Calculated properties

Q: What does rev-vdW-DF2 give for the band of the rock of CH3 bonded to Si (the highest in wavenumber of 3 such; 3 modes per cell) at the reacting site before the step O-SiMe3* + MoO2Cl2 → O-MoO2Cl* + SiMe3Cl (earlier: SiMe3(NMe2) binds at O-H and loses NMe2 as HNMe2) on α-cristobalite SiO$_{2}$(101) surface with 4.9 single silanol groups per nm² (slab model with a cell area of 1.6 nm²) (remark: not checked against measurements)?
A: The IR intensity per cell with the field normal to the surface is 24 km/mol.

Task: estimate the GGA-PBEsol result for the band of the Si-N stretch of NH2 bonded to Hf and Si (one mode per cell) at the reacting site after the step N-Hf(NH2)(NEtMe)2* + NH3 → N-Hf(NH2)2(NEtMe)* + HNEtMe (earlier: Hf(NEtMe)4 binds at N-H and loses NEtMe as HNEtMe, then NH3 replaces the grafted group's NEtMe with NH2, releasing HNEtMe) on β-Si$_{3}$N$_{4}$(0001) with surface densities of 6.0 nm⁻² for NH$_{2}$ and 6.0 nm⁻² for NH (slab model with a cell area of 1.5 nm²) (remark: not checked against measurements; the product may have lower forms).
Answer: IR intensity per cell with the field normal to the surface 34 km/mol

Task: estimate the rev-vdW-DF2 result for the band of the symmetric B-H stretch of BH2 bonded to two Ge (one mode per cell) at the reacting site after the step B2H6(g) → BH3* + BH3(g) (at two bonded surface atoms (bare Ge and bare Ge)) on (110)-oriented silicon with hydrogen surface termination outside the reaction site (slab model with a cell area of 1.3 nm²) (remark: not checked against measurements; the product may have lower forms).
Answer: IR intensity per cell with the field normal to the surface 15 km/mol

Q: What does rev-vdW-DF2 give for the band of the antisymmetric C-H stretch of CH3 bonded to Al (4 modes per cell) at the reacting site before the step O-H* + O-AlMe2* → (O)2AlMe* + CH4 (earlier: AlMe3 monomer binds at O-H and loses Me as CH4) on amorphous InGaZnO$_{4}$ surface model (OH coverage = 6.9 nm⁻²) (slab model with a cell area of 1.2 nm²) (remark: not checked against measurements; one small patch, and a learned potential made the glass)?
A: The IR intensity per cell with the field normal to the surface is 21 km/mol.